crystal	space group	system	expt.	functional	remark	result
GeSe2	Fdd2	-	GeSe2 (phase not stated): formation enthalpy -93.2 kJ/mol (298.15 K)	LDA	-	formation energy -0.19 eV/atom
rhombohedral tetraaluminium tricarbide	-	N_C (5-fold site), 1 in 12	-	PET-OMat-S (machine-learned potential)	-	substitution energy -2.08 eV
KCl (muriate of potash)	-	thin (110)-oriented layer, about 8 Å thick, with Na for the outermost K	-	PBE	-	mean distance to the nearest neighbour 3.091 Å; height between the outermost atoms 5.101 Å; distance from a replaced site to the nearest atom of the rest of the film 2.996 Å
AuAg9InSn	Pm, #6	Li_Ag (next to 8 Ag, 2 Au and 2 Sn), 1 in 18	-	PBEsol	-	density of states within about 0.4 eV of the Fermi level 0.288 states/eV per atom
TiAlO3	R3c	(11-20) surface, 9.9 Å film	-	PBEsol	-	work function 3.81 eV
ZnPt	P2_13, #198	(0 0 1) slab, 9.7 Å film	-	PBEsol	-	density of states within about 0.2 eV of the Fermi level 0.378 states/eV per atom
MgCd2Zn3O6	R3	-	-	SevenNet-0 (machine-learned potential)	-	bulk modulus 112 GPa
zinc blende ZnO	-	(1 1 0) slab, 8.0 Å film	-	r2SCAN	-	surface energy 1.16 J/m2
PbZnO2	P4mm, #99	nanosheet, 2 layers	-	HSE06	doubtful	ionization potential 4.94 eV
In2Ga4AsP5	Cm, #8	-	-	r2SCAN	-	formation energy -0.44 eV/atom
SnGe2N4	P2_1/m, #11	(0 1 0) slab, 4.8 Å film	-	PBE0@PBE	-	calculated smallest direct gap 1.409 eV
Hf2GeN4	Imma, #74	-	-	PBE	-	volume 12.6 Å³/atom